Computed values

| crystal | space group | case | theory | remark | substitutional energy [eV] |
|---|---|---|---|---|---|
| rock-salt CdS | Fm-3m | Sc substituting for Cd, 1 in 16 | optPBE-vdW | doubtful | -3.24 |
| TaS$_{2}$ (tantalum disulfide) | R$\bar{3}$m | $\mathrm{Sb_{Ta}}$, 1 in 8 | rVV10 | - | 3.28 |
| Y4SnBi2 | I-42d | In substituting for Sn, 1 in 4 | PET-OMAD-S (machine-learned potential) | - | 0.80 |
| Ta$_{3}$AsP$_{2}$ | P$\bar{6}$m2 | $\mathrm{Bi_{P}}$, 1 in 8 | PET-OMAD-S (machine-learned potential) | - | 4.11 |